First-principles data

## α-cristobalite SiO2(101) slab with single (Q3) silanols at a coverage of 4.9 nm⁻², surface O atom (bonded to H and Si, and to Ni of the adsorbate; donating an H bond to O; 0.3 Å below the adsorbate-free surface's top heavy atom) beside the adsorbed product of the step Ni(CO)4 → Ni(CO)3* + CO, adsorbed at a surface density of 0.61 × 10¹⁴ per cm²
r²SCAN+rVV10 results
remark: the product may have lower forms
bond length O-H: 0.97 Å
bond length O-Si: 1.65 Å
bond length O-Ni (to the adsorbate): 2.16 Å
hydrogen-bond length from H to its acceptor (donated to O): 2.18 Å